Compound & Symmetry & Theory & Remark & Result \\
\hline
ordered LaP0.5Sb0.5 & P4/mmm & PET-OMat-S (machine-learned potential) & - & Voigt–Reuss–Hill shear modulus 32.99 GPa; Young's modulus E in the Hill approximation 83.95 GPa; elastic stiffness coefficient c11 102.7 GPa; elastic stiffness coefficient c12 57.84 GPa; elastic stiffness coefficient c13 22.91 GPa; elastic stiffness coefficient c33 140.6 GPa \\
Al3GaS4Te2 & Cm & DFT-PBEsol & - & Voigt–Reuss–Hill shear modulus 17.37 GPa; Young's modulus E in the Hill approximation 43.14 GPa; ν_VRH 0.242; polycrystalline longitudinal sound velocity 3.797 km/s; speed of sound (shear waves, polycrystal) 2.215 km/s; θD from elastic constants 249.9 K \\
Cd2Mg2S3Se & Pmm2 & PET-OMat-S (machine-learned potential) & - & Voigt–Reuss–Hill shear modulus 17.46 GPa; Young's modulus E in the Hill approximation 47.07 GPa; ν_VRH 0.348; polycrystalline longitudinal sound velocity 4.524 km/s; speed of sound (shear waves, polycrystal) 2.186 km/s; θD from elastic constants 248.6 K \\
CuTlSe2 & P-4m2 & DFT (LDA) & - & Voigt–Reuss–Hill shear modulus 19.86 GPa; Young's modulus E in the Hill approximation 54.01 GPa; elastic stiffness coefficient c11 96.01 GPa; elastic stiffness coefficient c12 40.68 GPa; elastic stiffness coefficient c13 56.31 GPa; elastic stiffness coefficient c33 78.90 GPa \\
Ba4Cd2Bi3As & Cm & DFT-PBEsol & - & Voigt–Reuss–Hill shear modulus 16.55 GPa; Young's modulus E in the Hill approximation 42.41 GPa; highest Gamma-point phonon wavenumber of the calculated cell 146.0 cm⁻¹; enthalpy of mixing ΔH_mix from the Cmc21 end members Ba2CdBi2 and Ba2CdAs2 5.610 meV per atom; ν_VRH 0.281; polycrystalline longitudinal sound velocity 2.854 km/s \\
Ga5PAsSb3 & R3m & DFT-PBEsol & - & Voigt–Reuss–Hill shear modulus 33.03 GPa; Young's modulus E in the Hill approximation 83.38 GPa; elastic stiffness coefficient c11 104.9 GPa; elastic stiffness coefficient c12 39.21 GPa; elastic stiffness coefficient c13 29.24 GPa; elastic stiffness coefficient c33 120.7 GPa \\
NbTe2Br2 & P-1 & SevenNet-l3i5+D3(BJ) (machine-learned potential) & doubtful: it relaxed to a cell whose proportions differ from the given one's by over 8% & Voigt–Reuss–Hill shear modulus 13.70 GPa; Young's modulus E in the Hill approximation 35.31 GPa; ν_VRH 0.289 \\
Al2SiSe & I-42d & PET-OMat-S (machine-learned potential) & - & Voigt–Reuss–Hill shear modulus 34.91 GPa; Young's modulus E in the Hill approximation 87.27 GPa; elastic stiffness coefficient c11 89.45 GPa; elastic stiffness coefficient c12 43.89 GPa; elastic stiffness coefficient c13 40.48 GPa; elastic stiffness coefficient c33 94.61 GPa \\
Fe2Pd & Cmmm & EAM (force field) & - & Voigt–Reuss–Hill shear modulus 47.82 GPa; Young's modulus E in the Hill approximation 129.9 GPa; ν_VRH 0.358; polycrystalline longitudinal sound velocity 4.802 km/s; speed of sound (shear waves, polycrystal) 2.257 km/s; θD from elastic constants 322.8 K \\
Cu2ScGaS4 & I-4 & MACE-MPA-0 (machine-learned potential) & - & Voigt–Reuss–Hill shear modulus 19.47 GPa; Young's modulus E in the Hill approximation 53.34 GPa; elastic stiffness coefficient c11 80.68 GPa; elastic stiffness coefficient c12 60.02 GPa; elastic stiffness coefficient c13 60.12 GPa; elastic stiffness coefficient c33 92.01 GPa \\
In2AlPSb2 & Cm & DFT (LDA) & - & Voigt–Reuss–Hill shear modulus 29.16 GPa; Young's modulus E in the Hill approximation 74.73 GPa; ν_VRH 0.281; Vickers hardness predicted by an empirical model 4.403 GPa; polycrystalline longitudinal sound velocity 4.321 km/s \\
Sr5CaSn2O2 & I4/mmm & vdW-DF2 & - & Voigt–Reuss–Hill shear modulus 34.46 GPa; Young's modulus E in the Hill approximation 81.95 GPa; highest Gamma-point phonon wavenumber of the calculated cell 313.4 cm⁻¹; enthalpy of mixing ΔH_mix from the Pm-3m end members Ca3SnO and Sr3SnO 11.40 meV per atom; ν_VRH 0.189; polycrystalline longitudinal sound velocity 4.508 km/s \\
Y4ZnAl & P4/mmm & PET-OMat-S (machine-learned potential) & - & Voigt–Reuss–Hill shear modulus 26.04 GPa; Young's modulus E in the Hill approximation 66.30 GPa; elastic stiffness coefficient c11 73.31 GPa; elastic stiffness coefficient c12 34.35 GPa; elastic stiffness coefficient c13 40.70 GPa; elastic stiffness coefficient c33 60.75 GPa \\
CaCd3F4Cl4 & Pm & HSE06+D3(BJ) & - & Voigt–Reuss–Hill shear modulus 13.70 GPa; Young's modulus E in the Hill approximation 35.76 GPa; highest Gamma-point phonon wavenumber of the calculated cell 368.8 cm⁻¹; enthalpy of mixing ΔH_mix from the R-3m end members CdFCl and CaFCl -4.058 meV per atom; ν_VRH 0.305 \\
InGa5AlP7 & R3m & PET-MAD-S 1.6 (machine-learned potential) & - & Voigt–Reuss–Hill shear modulus 44.87 GPa; Young's modulus E in the Hill approximation 112.5 GPa; elastic stiffness coefficient c11 143.6 GPa; elastic stiffness coefficient c12 45.96 GPa; elastic stiffness coefficient c13 36.47 GPa; elastic stiffness coefficient c33 158.8 GPa \\
B4N2PAs & R3m & PET-MAD-S 1.6 (machine-learned potential) & - & Voigt–Reuss–Hill shear modulus 128.3 GPa; Young's modulus E in the Hill approximation 320.1 GPa; elastic stiffness coefficient c11 323.1 GPa; elastic stiffness coefficient c12 164.8 GPa; elastic stiffness coefficient c13 87.09 GPa; elastic stiffness coefficient c33 603.6 GPa \\